compound; case; functional; remark; result
SiH2(GeH3)–GeH3 + H2O (aqueous Si–Ge cleavage assisted by H3PO4, SiGe cluster model); 3 further explicit waters, etchant at 1 mol/L, direct path with no adduct; ωB97M-V/C-PCM//B3LYP-D4; "this method missed its lab check; ωB97M-V's barriers for Ge and SiGe are far above those from measured etch rates"; "Gibbs energy barrier at 25 °C (largest rise from the reactants or any minimum reached first) 137.5 kJ/mol; log10 of the Eyring rate per bond in s⁻¹ (25 °C, 1 mol/L of etchant) -11.3"
aqueous-phase Si–N bond cleavage by H2O in the silicon nitride model cluster Si(NH2)3-NHSi(OH)3; 3 further explicit waters, in pure water, associative path; PBE0-D3(BJ)/SMD//B3LYP-D4; "this method missed its lab check; probably overstates the barrier, as another protonated group would leave first; ωB97M-V's Si-N barriers are far below those from measured etch rates"; "Gibbs energy barrier at 25 °C (largest rise from the reactants or any minimum reached first, even off the path) 51.8 kJ/mol; log10 of the Eyring rate per bond in s⁻¹ (25 °C, in pure water) 3.7"
aqueous cleavage of the Si-O bond of SiH3-OSiH3 (a cluster model of hydrogen silsesquioxane) by acid hydrolysis with H3O⁺; 3 further explicit waters, etchant at 1 mol/L, associative path; r2SCAN-D4/SMD//B3LYP-D4; "this method missed its lab check; probably too high, as the hydronium must stay beside the bond"; "Gibbs energy barrier at 25 °C (largest rise from the reactants or any minimum reached first) 71.6 kJ/mol; log10 of the Eyring rate per bond in s⁻¹ (25 °C, 1 mol/L of etchant) 0.3"
aqueous oxidation of the Si-H bond of Si(OH)-H on an edge of a ten-atom cage cut from silicon and capped with H, as on a (100) face (a cluster model of silicon) by peracetic acid; 3 further explicit waters, etchant at 1 mol/L, an alternative to the lowest path found, one-step oxidation; LC-ωPBE-D3(BJ)/SMD//B3LYP-D4; this method missed its lab check; Gibbs energy barrier at 25 °C (largest rise from the reactants or any minimum reached first) 146.2 kJ/mol